First-principles data

r2SCAN with HSE06 band edges gives Co on Ta's site in M-YTaO4 (space group C2/c) (in the growth that favours it most) a formation energy E$_{f}$ of the defect with charge -3 for a Fermi level at the top of the valence band of 10.08 eV and a formation energy E$_{f}$ of the defect with charge -4 for a Fermi level at the top of the valence band of 16.40 eV.

HSE06 predicts that oxygen-site nitrogen neighboring antisite zinc on the gallium sublattice in InGaZnO$_{4}$ (indium gallium zinc oxide) (space group P2/m) (compositionally ordered alloy) has an E$_{bind}$ ((N$_\text{O}$-Zn$_\text{Ga}$)′ formed from N$_\text{O}^{×}$ + Zn$_\text{Ga}$′, positive = bound) of -0.15 eV and an E$_{bind}$ ((N$_\text{O}$-Zn$_\text{Ga}$)′′ formed from N$_\text{O}$′ + Zn$_\text{Ga}$′, positive = bound) of -0.65 eV.

r2SCAN predicts that Cu$_{2}$ZrTe$_{2}$Se (4 0 $\bar{1}$) (space group C2/m) (Te termination above Cu and Te) has an outward relaxation of surface Te atoms relative to the slab center of 0.05 Å.

r2SCAN+rVV10 gives C$_{28}$H$_{28}$CdCl$_{2}$N$_{8}$ (1 0 0) (space group P$\bar{1}$) (half a layer of H termination above CH, CH (out of C$_{2}$H$_{3}$Cl), C (out of 3 C), H, C, CH, 2 C (out of 3 C), CH$_{2}$Cl (out of C$_{2}$H$_{3}$Cl), H, H, H, C$_{2}$N$_{2}$, half a layer of H and H) a mean of the two principal surface stresses (tension positive) of 0.0 N/m.

r2SCAN+rVV10 predicts that Sn$_{2}$OF$_{2}$ (1 1 0) (space group C2/m) (F termination above Sn) has a surface energy γ of 0.2 J m-2.

r2SCAN predicts that the (110) surface of CsTaB2O6 (space group Pmn21) (ending in BO2 over 2 O, from the bulk band edges) has an ionization potential of 6.3 eV.

r2SCAN gives a random alloy of Zr0.938Cr0.062O2 (space group P21/c) an average sphere-integrated spin moment magnitude per Cr atom of 1.67 μB.

r2SCAN+rVV10 with HSE06 band edges gives iodine-site selenium in BiI$_{3}$ (bismuth(III) iodide) (space group P$\bar{3}$1m) a number of unpaired electrons in the +1 charge state of 0.00, a number of unpaired electrons in the 0 charge state of 1 and a number of unpaired electrons in the -1 charge state of 0.00.